Computed values

[r2SCAN] a-InGaZnO4 obtained at a quenching rate of 270 K ps⁻¹, O atom (bonded to 2 Ga and 1 Zn; to 1 In, 1 Ga and 1 Zn without the defect; 3.95 Å from the defect) at an O vacancy holding one H (charge -1; as H on metal; the missing O was bonded to 1 In, 1 Ga and 2 Zn; nearest metals Zn at 1.8 Å, In at 2.0 Å, Ga at 2.2 Å, Zn at 2.3 Å and In at 3.4 Å) (remark: not checked against measurements; a learned potential made the glass; it may ionize in a larger cell; metals trap two of the electrons, and in HSE06 such forms are almost never as stable as charge +1; includes a lasting rearrangement of the glass; without the cell's charged background, about 0.2 eV higher per unit of positive charge; with the core hole its sign may differ): initial-state O 1s core-level binding energy shift relative to the O average in the defect-free film = -0.12 eV, initial-state oxygen 1s core-electron binding energy minus that of the same atom without the defect = 0.32 eV